Computed values

Formula, System, Method, Remark, "Solute segregation energy, referenced to a substitutional site in bulk WSi2 (negative values favour segregation) [eV]"
WSi2 (C11b) (211) twin boundary with Sb on Si sites, "substituting for Si 2.5 Å from the boundary plane, one solute atom per 0.85 nm²", r2SCAN, not checked against measurements, -0.40